Task: estimate the the study of doping limits (r²SCAN+rVV10, against HSE06's band edges) result for cubic Ca3PbS4 [I4_132].
Answer: p-type dopability limit above the valence band edge -0.47 eV and n-type doping limit below the conduction band minimum 1.06 eV

Task: estimate the the study of doping limits (r²SCAN, against HSE06's band edges) result for orthorhombic strontium nickelate [Pnma].
Answer: p-type dopability limit above the valence band edge 0.82 eV and n-type doping limit below the conduction band minimum -0.35 eV

Q: What does the study of doping limits (r²SCAN+rVV10, against HSE06's band edges) give for KMg2Al2SbTe4 [C2]?
A: The p-type dopability limit above the valence band edge is 1.09 eV, the n-type doping limit below the conduction band minimum is 0.80 eV and the lesser of the p-type doping limit above E_V and the n-type doping limit below E_C is 0.80 eV.

Task: estimate the the study of doping limits (r²SCAN+rVV10, against HSE06's band edges) result for tetragonal MgSb2Sn [I-42d].
Answer: p-type dopability limit above the valence band edge 0.14 eV and n-type doping limit below the conduction band minimum 0.02 eV

Task: estimate the the study of doping limits (r²SCAN+rVV10, against HSE06's band edges) result for tetragonal GeHf2Ni2Sn [P-4m2].
Answer: p-type dopability limit above the valence band edge -0.56 eV and n-type doping limit below the conduction band minimum -0.88 eV

Q: What does the study of doping limits (r²SCAN, against HSE06's band edges) give for rhombohedral Cu3Ga4PS6 [R3]?
A: The p-type dopability limit above the valence band edge is 0.12 eV, the n-type doping limit below the conduction band minimum is 0.75 eV and the lesser of the p-type doping limit above E_V and the n-type doping limit below E_C is 0.12 eV.

Task: estimate the the study of doping limits (r²SCAN, against HSE06's band edges) result for tetragonal AlCuMg2Te4 [I-4].
Answer: p-type dopability limit above the valence band edge 0.48 eV, n-type doping limit below the conduction band minimum 1.14 eV and lesser of the p-type doping limit above E_V and the n-type doping limit below E_C 0.48 eV

Q: What does the study of doping limits (r²SCAN, against HSE06's band edges) give for tetragonal GeO8TiZr2 [I-42m]?
A: The p-type dopability limit above the valence band edge is 1.86 eV.

Q: What does the study of doping limits (r²SCAN+rVV10, against HSE06's band edges) give for hexagonal molybdenum sulfide selenide [P6_3mc]?
A: The p-type dopability limit above the valence band edge is -1.55 eV and the n-type doping limit below the conduction band minimum is -0.95 eV.

Task: estimate the the study of doping limits (r²SCAN+rVV10, against HSE06's band edges) result for trigonal Al2GeSe4 [P-3m1].
Answer: p-type dopability limit above the valence band edge 0.49 eV and n-type doping limit below the conduction band minimum 1.29 eV

Task: estimate the the study of doping limits (r²SCAN+rVV10, against HSE06's band edges) result for hexagonal CuNaTe [P6_3/mmc].
Answer: p-type dopability limit above the valence band edge -1.06 eV and n-type doping limit below the conduction band minimum 1.56 eV

Task: estimate the the study of doping limits (r²SCAN, against HSE06's band edges) result for hexagonal lanthanum fluoride selenide [P6_3/mmc].
Answer: p-type dopability limit above the valence band edge 0.87 eV and n-type doping limit below the conduction band minimum -1.06 eV

Q: What does the study of doping limits (r²SCAN, against HSE06's band edges) give for orthorhombic CuPSe [Pbcn]?
A: The p-type dopability limit above the valence band edge is -0.94 eV and the n-type doping limit below the conduction band minimum is 0.69 eV.

Q: What does the study of doping limits (r²SCAN, against HSE06's band edges) give for tetragonal GeIn2N4Zn [I-4]?
A: The p-type dopability limit above the valence band edge is 1.24 eV and the n-type doping limit below the conduction band minimum is -1.33 eV.

Q: What does the study of doping limits (r²SCAN, against HSE06's band edges) give for cubic FeSiW [F-43m]?
A: The p-type dopability limit above the valence band edge is 0.24 eV and the n-type doping limit below the conduction band minimum is -0.57 eV.

Q: What does the study of doping limits (r²SCAN, against HSE06's band edges) give for rhombohedral ordered In0.5Ga0.5N [R3m]?
A: The p-type dopability limit above the valence band edge is 0.56 eV and the n-type doping limit below the conduction band minimum is -2.17 eV.

Task: estimate the the study of doping limits (r²SCAN+rVV10, against HSE06's band edges) result for wurtzite HgS [P63mc].
Answer: p-type dopability limit above the valence band edge 0.14 eV and n-type doping limit below the conduction band minimum -0.96 eV

Task: estimate the the study of doping limits (r²SCAN+rVV10, against HSE06's band edges) result for orthorhombic AsCsNa2 [Pmmn].
Answer: p-type dopability limit above the valence band edge -0.15 eV and n-type doping limit below the conduction band minimum -0.67 eV

Task: estimate the the study of doping limits (r²SCAN, against HSE06's band edges) result for ZnGeF6 [R-3].
Answer: p-type dopability limit above the valence band edge 0.49 eV and n-type doping limit below the conduction band minimum 0.35 eV

Task: estimate the the study of doping limits (r²SCAN+rVV10, against HSE06's band edges) result for monoclinic H4P2Sr3 [C2/m].
Answer: p-type dopability limit above the valence band edge 0.45 eV, n-type doping limit below the conduction band minimum 0.37 eV and lesser of the p-type doping limit above E_V and the n-type doping limit below E_C 0.37 eV

Q: What does the study of doping limits (r²SCAN+rVV10, against HSE06's band edges) give for Ge3Si5 [P-3m1]?
A: The p-type dopability limit above the valence band edge is -1.79 eV and the n-type doping limit below the conduction band minimum is -0.62 eV.

Q: What does the study of doping limits (r²SCAN, against HSE06's band edges) give for tetragonal Al6As8MgSi [P-42_1m]?
A: The p-type dopability limit above the valence band edge is 0.82 eV, the n-type doping limit below the conduction band minimum is 0.65 eV and the lesser of the p-type doping limit above E_V and the n-type doping limit below E_C is 0.65 eV.

Task: estimate the the study of doping limits (r²SCAN, against HSE06's band edges) result for tetragonal FK3Nb2O6 [I4/mmm].
Answer: p-type dopability limit above the valence band edge 1.07 eV

Task: estimate the the study of doping limits (r²SCAN, against HSE06's band edges) result for LiNbO3-type ZnSnO3 [R3c].
Answer: p-type dopability limit above the valence band edge 1.83 eV and n-type doping limit below the conduction band minimum -0.84 eV